Calculated properties

ωB97M-V/C-PCM//B3LYP-D4 run on the aqueous cleavage of the Si-N bond of Si(NHSiH3)F2-NHSiH3 (a cluster model of silicon nitride) by HF with HCl, 3 further explicit waters, etchant at 1 mol/L, its parts already together, associative path (remark: this method missed its lab check; ωB97M-V's Si-N barriers are far below those from measured etch rates) finished: Gibbs energy barrier at 25 °C (largest rise from the reactants or any minimum reached first) = 60.2 kJ/mol, log10 of the Eyring rate per bond in s⁻¹ (25 °C, 1 mol/L of preassociated etchant) = 2.2
r²SCAN-D4/SMD//B3LYP-D4 run on H3PO4-induced splitting of Si(OSiH3)(OH)2-OH (SiO2 model cluster) at its Si–O bond with H3O⁺ as co-reactant under aqueous conditions, 3 more waters included explicitly, 1 mol dm⁻³ etchant with its components already associated, proceeds associatively, not by the lowest path found (remark: this method missed its lab check) finished: Gibbs energy barrier at 25 °C (largest rise from the reactants or any minimum reached first) = 65.6 kJ/mol
ωB97M-V/C-PCM//B3LYP-D4 run on aqueous cleavage of the Si-O bond of SiH2(SiH3)-OH (a cluster model of silicon) by water (helped by H3PO4), associative pathway, 3 additional explicit waters, etchant concentration 1 mol/L (remark: this method missed its lab check) finished: Gibbs energy barrier at 25 °C (largest rise from the reactants or any minimum reached first) = 70.7 kJ/mol, log10 of the Eyring rate per bond in s⁻¹ (25 °C, 1 mol/L of etchant) = 0.4
PBE0-D3(BJ)/SMD//B3LYP-D4 run on aqueous cleavage of the Si-C bond of Si(OH)2-CH2 in the ring Si(OH)2CH2(SiH2CH2)2 (a cluster model of SiC or SiCO) by HF, microsolvated with 3 more H2O, 1 mol/L etchant, alternative to the lowest pathway located, D mechanism (remark: this method missed its lab check) finished: Gibbs energy barrier at 25 °C (largest rise from the reactants or any minimum reached first) = 174.7 kJ/mol
r²SCAN-D4/SMD//B3LYP-D4 run on Si-Si bond oxidation by H2O2 in water (silicon cluster model SiH(SiH3)2-SiH3), 2 more waters included explicitly, 1 mol dm⁻³ etchant, oxidation proceeds stepwise (remark: this method missed its lab check) finished: Gibbs energy barrier at 25 °C (largest rise from the reactants or any minimum reached first) = 120.5 kJ/mol, log10 of the Eyring rate per bond in s⁻¹ (25 °C, 1 mol/L of etchant) = -8.3
ωB97M-V/C-PCM//B3LYP-D4 run on NH4⁺-assisted Si–N cleavage by aqueous HF2⁻ in the Si(CH3)(OH)2-NHSiH3 model of SiCN, associative mechanism, 3 additional explicit waters, preformed etchant complex at 1 mol/L (remark: this method missed its lab check; ωB97M-V's Si-N barriers are far below those from measured etch rates) finished: Gibbs energy barrier at 25 °C (largest rise from the reactants or any minimum reached first) = 70.2 kJ/mol, log10 of the Eyring rate per bond in s⁻¹ (25 °C, 1 mol/L of preassociated etchant) = 0.5
r²SCAN-D4/SMD//B3LYP-D4 run on F⁻-induced cleavage of the Si-C bond of Si(OH)3-C6H5 in water (cluster model of an as-deposited or plasma-treated low-k film), associative pathway, 3 additional explicit waters, etchant concentration 1 mol/L (remark: this method missed its lab check) finished: Gibbs energy barrier at 25 °C (largest rise from the reactants or any minimum reached first) = 119.9 kJ/mol, log10 of the Eyring rate per bond in s⁻¹ (25 °C, 1 mol/L of etchant) = -8.2
DLPNO-CCSD(T)/CBS//B3LYP-D4 plus ωB97M-V/SMD solvation run on Si-C scission of Si(OH)3-CH2F by undissociated HF in water, modelling a low-k film before or after plasma exposure, plus 3 explicit H2O, etchant conc. 1 M, proceeding associatively on a path other than the lowest found (remark: this method missed its lab check) finished: Gibbs energy barrier at 25 °C (largest rise from the reactants or any minimum reached first) = 159.6 kJ/mol
ωB97M-V/C-PCM//B3LYP-D4 run on Hf(OH)3-NH2 + H2O reaction (aq, Hf–N cleavage, cluster model of oxidized Hf nitride surface), hydrolysis in pure H₂O, 3 explicit waters in addition to the reactants (remark: this method missed its lab check; the metal has fewer neighbors than in many solids, so may react far more easily than its film; the metal may hold too few waters; ωB97M-V's barriers on metals are below measured ones) finished: Gibbs energy barrier at 25 °C (largest rise from the reactants or any minimum reached first) = 50.1 kJ/mol, log10 of the Eyring rate per bond in s⁻¹ (25 °C, in pure water) = 4.0
PBE0-D3(BJ)/SMD//B3LYP-D4 run on the aqueous cleavage of the Sn-O bond of SnF3-OSn(OH)3 (a cluster model of SnO2) by OH⁻, 3 further explicit waters, etchant at 1 mol/L, hydrolysis (remark: this method missed its lab check; the metal has fewer neighbors than in many solids, so may react far more easily than its film; the metal may hold too few waters; ωB97M-V's barriers on metals are below measured ones; forms with a further bridge, which can be much lower, were left out) finished: Gibbs energy barrier at 25 °C (largest rise from the reactants or any minimum reached first) = 68.1 kJ/mol, log10 of the Eyring rate per bond in s⁻¹ (25 °C, 1 mol/L of etchant) = 0.9
r²SCAN-D4/SMD//B3LYP-D4 run on aqueous oxidation of the Si-C bond in Si(OH)F2-CH2SiH3, a cluster model of SiC or SiCO, by H2O2 with F⁻, 3 additional explicit waters, 1 M preassociated etchant, alternative (not the lowest) path, multistep oxidation (remark: this method missed its lab check) finished: Gibbs energy barrier at 25 °C (largest rise from the reactants or any minimum reached first) = 69.0 kJ/mol
ωB97M-V/C-PCM//B3LYP-D4 run on the aqueous cleavage of the Si-C bond of Si(OSiH3)(OH)2-CH3 (a cluster model of a low-k organosilicate) by HF with H3O⁺, 3 further explicit waters, etchant at 1 mol/L, its parts already together, associative path (remark: this method missed its lab check) finished: Gibbs energy barrier at 25 °C (largest rise from the reactants or any minimum reached first) = 157.4 kJ/mol, log10 of the Eyring rate per bond in s⁻¹ (25 °C, 1 mol/L of preassociated etchant) = -14.8
r²SCAN-D4/SMD//B3LYP-D4 run on Si-C bond breaking by HF in the water-solvated Si(CH3)(OH)2-CH3 cluster model of a low-permittivity organosilicate, microsolvated with 3 more H2O, 1 mol/L etchant, alternative to the lowest pathway located, D mechanism (remark: this method missed its lab check; rough, as a constrained structure stands in for a saddle) finished: Gibbs energy barrier at 25 °C (largest rise from the reactants or any minimum reached first) = 146.4 kJ/mol
r²SCAN-D4/SMD//B3LYP-D4 run on the aqueous cleavage of the Si-N bond of Si(OH)3-N(CH3)SiH3 (a cluster model of SiCN) by HF with H3O⁺, 3 further explicit waters, etchant at 1 mol/L, its parts already together, associative path (remark: this method missed its lab check; ωB97M-V's Si-N barriers are far below those from measured etch rates) finished: Gibbs energy barrier at 25 °C (largest rise from the reactants or any minimum reached first) = 21.2 kJ/mol, log10 of the Eyring rate per bond in s⁻¹ (25 °C, 1 mol/L of preassociated etchant) = 9.1
ωB97M-V/C-PCM//B3LYP-D4 run on the aqueous cleavage of the Ge-Si bond of GeH(SiH3)2-SiH3 (a cluster model of SiGe) by OH⁻ with N(CH3)4⁺, 3 further explicit waters, etchant at 1 mol/L, its parts already together, direct path with no adduct (remark: this method missed its lab check; ωB97M-V's barriers for Ge and SiGe are far above those from measured etch rates) finished: Gibbs energy barrier at 25 °C (largest rise from the reactants or any minimum reached first) = 115.2 kJ/mol, log10 of the Eyring rate per bond in s⁻¹ (25 °C, 1 mol/L of preassociated etchant) = -7.4
LC-ωPBE-D3(BJ)/SMD//B3LYP-D4 run on the aqueous cleavage of the Si-O bond of Si(CH3)2-O in the ring Si(CH3)2O(SiH2O) (a cluster model of a low-k organosilicate) by F⁻, 3 further explicit waters, etchant at 1 mol/L, associative path (remark: this method missed its lab check) finished: Gibbs energy barrier at 25 °C (largest rise from the reactants or any minimum reached first) = 40.1 kJ/mol, log10 of the Eyring rate per bond in s⁻¹ (25 °C, 1 mol/L of etchant) = 5.8